[PBEsol] anatase-type SnO2 in I41/amd (remark: doubtful): mh* (harmonic average over directions) = 3.296 m₀
[r2SCAN] ReAuO4 in I41/a, No. 88 (remark: doubtful: it relaxed to a cell whose proportions differ from the given one's by over 8%): mh* (harmonic average over directions) = 2.268 m₀, elastic tensor component C11 = 58.00 GPa, elastic tensor component C12 = 33.61 GPa, elastic tensor component C13 = 49.07 GPa, elastic tensor component C33 = 78.87 GPa
[PBEsol] W2TeO9 in Cmmm, No. 65 (remark: doubtful): mh* (harmonic average over directions) = 1.693 m₀
[LDA] 2H-plumbous iodide, biaxially strained by -2.4% in the (0001) plane: mh* (harmonic average over directions) = 0.550 m₀
[PBEsol] ordered In0.5Ga0.5P in Cm, No. 8, 2 GPa: mh* (harmonic average over directions) = 0.183 m₀
[PBE] Li2GeS3 (lithium metathiogermanate) in Cc, No. 9, [001], [010] shear strain component = +2.25% (remark: doubtful): mh* (harmonic average over directions) = 0.828 m₀
[PBE] InGaZnO4 in R3m, +1.6% biaxial strain in the (0001) plane (remark: doubtful): mh* (harmonic average over directions) = 0.998 m₀
[PBE] PbLi2O2 in C2/c, No. 15 (remark: doubtful): mh* (harmonic average over directions) = 1.529 m₀
[WC] Ga5InAs3P3 in P3m1, No. 156 (remark: doubtful: the gap is so narrow that the bands may be inverted): mh* (harmonic average over directions) = 0.152 m₀
[PBE] GaAlCu2O4 in P-3m1, No. 164, biaxially strained by -2% in the (0001) plane (remark: doubtful): mh* (harmonic average over directions) = 4.027 m₀, ⟨σ∥⟩ (tension positive) = -6.089 GPa
[GLLB-SC] PtZrS4 in P2/m, No. 10: mh* (harmonic average over directions) = 0.533 m₀
[r2SCAN] Si3CO8 in C2, No. 5: mh* (harmonic average over directions) = 2.224 m₀
[PBE] PtTe2 (platinum ditelluride), 2D sheet, uniaxially strained by +2.25% along a shortest lattice vector, transverse dimensions unchanged: mh* (harmonic average over directions) = 0.513 m₀, ΔE vs. the undeformed cell = 4.309 meV per atom, σ2D (uniaxial, tensile positive) = 1.411 N/m
[r2SCAN] vacancy-ordered double perovskite cesium titanium(IV) chloride, 6 GPa (remark: doubtful): mh* (harmonic average over directions) = 1.491 m₀
[PBEsol] Zn3Cd3S5Se in Cm, No. 8, biaxially strained by -0.5% in the (001) plane: mh* (harmonic average over directions) = 0.327 m₀, ΔE vs. the undeformed cell = 0.438 meV per atom, ⟨σ∥⟩ (tension positive) = -0.525 GPa
[AM05] Na2Si2O5 (disodium disilicate) in P4/mmm, No. 123 (remark: doubtful): mh* (harmonic average over directions) = 1.126 m₀
[PBE] Ca5ZnO6 in P-6m2: mh* (harmonic average over directions) = 3.742 m₀
[PBE+D3(BJ)] MoW2S6 in Cm, No. 8, biaxially strained by +2.4% in the (001) plane: mh* (harmonic average over directions) = 0.683 m₀, ΔE vs. the undeformed cell = 8.611 meV per atom, ⟨σ∥⟩ (tension positive) = 3.282 GPa
[GFN1-xTB (tight binding)] ordered Si0.5Ge0.5 in Imm2, No. 44, +1.6% uniaxial deformation along [100], cell otherwise fixed (remark: doubtful: the gap is so narrow that the bands may be inverted): mh* (harmonic average over directions) = 0.183 m₀
[revPBE] GaB2As3 in Imm2, +1% biaxial strain in the (001) plane: mh* (harmonic average over directions) = 0.199 m₀, ΔE vs. the undeformed cell = 2.098 meV per atom, ⟨σ∥⟩ (tension positive) = 1.923 GPa
[PBEsol] CrSr2N3 in P-1, No. 2 (remark: doubtful): mh* (harmonic average over directions) = 1.659 m₀
[r2SCAN+rVV10] SnGe3Si2N8 in Pm, No. 6, [001], [010] shear strain component = +6.75% (remark: doubtful): mh* (harmonic average over directions) = 1.884 m₀
[r2SCAN+D3(BJ)] CuI (copper monoiodide) in P3m1, No. 156, biaxially strained by +2% in the (0001) plane: mh* (harmonic average over directions) = 0.750 m₀, ΔE vs. the undeformed cell = 4.384 meV per atom, ⟨σ∥⟩ (tension positive) = 1.441 GPa; vs experiment: unstrained CuI (γ, F-43m): hole mass 1.4 m_e
[r2SCAN] ZnSnTe2, 2D sheet: mh* (harmonic average over directions) = 0.203 m₀